DFT results

Within HSE06 hybrid DFT, the point defect Ta_i in baddeleyite-type HfO2 (total spin moment of 1 μB in the -2 charge state and 0 μB in the -3 charge state) (remark: one charge is never the lowest (negative U); such energies were too low in their lab check) is found to have a vertical photoionisation energy for electron release from charge state -3 of 0.90 eV. the formation of 2 H* from surface-bound H2 on the (110) facet of Mo with 2.3 Cp rings per nm² already adsorbed (in-plane cell area 1.75 nm²) was studied in r2SCAN+rVV10//rev-vdW-DF2 (remark: not checked against measurements; an adsorbed state may be short-lived), where its ΔE of reaction with adsorbates at infinite separation equals -1.15 eV. Within CCSD(T)//ωB97X-D3(BJ), the dissociative attachment process e + CHBrI2 → H + CBrI2⁻ in the gas phase (remark: not checked against measurements) is found to have a reaction threshold energy from thermochemistry at 0 K of 1.45 eV. Within r2SCAN+rVV10, the CF3 adsorption complex on clean Co(0001) (coverage 1.19 × 10¹⁴ cm⁻², molecular state) is found to have a shortest bond length between an C atom of the adsorbate and an Co atom of the surface of 1.96 Å and a largest-magnitude change in C-F bond length on adsorption (signed) of 0.112 Å. The point defect Mo_Al in alpha-Al2O3 (space group R-3c) (charge q = 0, 2S = 3, direction-averaged) was studied in PBEsol (partly with r2SCAN force constants) + T-matrix and Boltzmann transport (remark: the same calculation in r2SCAN missed its lab check; leaves out scattering by the defect's spin or reorientation), where its number density of defects degrading the 300 K lattice thermal conductivity by 10% equals 3.2e+19 per cm³ and its number density of defects degrading the 300 K lattice thermal conductivity by 50% equals 5.8e+20 per cm³. A Ga atom (bonded to 4 O at 1.81 to 1.87 Å) in low-density a-InGaZnO4 (ρ = 5.24 g/cm³) (defect-free quenched configuration #8) was studied in r2SCAN meta-GGA (remark: such values missed their lab check; a learned potential made the glass), where its NQCC C_Q for Ga-71 equals 16.5 MHz and its η (EFG) equals 0.25. A C atom (in C9H24N3Zr; bonded to 2 H, N and C; C-N 1.45 Å, C-C 1.53 Å; one of 2 alike) of reacted Zr(NEtMe)4 (split into C9H24N3Zr (on O and Si) and C3H8N (on Si)) on dehydrated amorphous SiO2 with strained, exposed Si sites and 1.4 free OH/nm² (at a coverage of 0.69/nm²) was studied in HSE06 ΔSCF on r2SCAN+rVV10 geometries (remark: not checked against measurements; one small patch, and a learned potential made the glass; the surface is metastable, as it has a lower form; other products may be lower), where its core-level C 1s binding-energy shift (relative to C bonded to 2 H, N and C in gaseous Zr(NEtMe)4) equals 0.40 eV. Within B2GP-PLYP-D3(BJ)//ωB97X-D3(BJ), gaseous Fe(CO)3(CNMe) (name: tricarbonyl(methyl isocyanide)iron) (remark: not checked against measurements; a ground state's spin is unsure; spin-contaminated) is found to have a first vertical ionization energy of 6.93 eV, an ionization energy (adiabatic) of 6.20 eV, a VEA of 0.20 eV and an adiabatic electron affinity (EA_a) of 1.60 eV. Within r2SCAN+rVV10 on rescaled rev-vdW-DF2 geometries, nitrogen replacing one host atom in the outermost plane of the copper (111) surface (optimized geometry has N off its nominal site) (remark: the same calculation in rev-vdW-DF2 missed its lab check on pure metals) is found to have an energy change on replacing one copper atom with nitrogen drawn from gaseous NH3 less 3/2 H2, the removed atom going to solid copper of 2.95 eV and a solute segregation energy (zero at the corresponding site 4.1 Å deep, negative where this site is more stable) of -0.74 eV. Within RPBE//r2SCAN+rVV10, the reaction Li* + F* + pyridine(g) → Li vacancy + LiF(py)(g) (py = pyridine) at a top Li atom (originally bonded to 5 F) on LiF(100) (surface area of 1.18 nm² per cell) (remark: not checked against measurements) is found to have an energy change of the overall reaction per etched atom of 2.43 eV. The reaction SiMe3(NMe2) → SiMe3* + NMe2* (dissociative adsorption) on bare Al(111) surface (A = 1.10 nm² per surface cell) was studied in rev-vdW-DF2//r2SCAN+rVV10 (remark: not checked against measurements), where its adsorption energy before reaction, E(adsorbed) − E(separated) equals -0.71 eV and its reaction energy relative to the separated reactants equals -0.23 eV. TiOsP (space group P-62m) (r2SCAN structure) was studied in LAK, where its areal ballistic conductance for transport normal to the (0001) plane equals 0.697 ×10¹⁵ S/m², its areal ballistic conductance for transport normal to the (10-10) plane equals 0.327 ×10¹⁵ S/m², its areal ballistic conductance for transport normal to the (11-20) plane equals 0.321 ×10¹⁵ S/m² and its areal ballistic conductance for transport normal to the (10-11) plane equals 0.609 ×10¹⁵ S/m².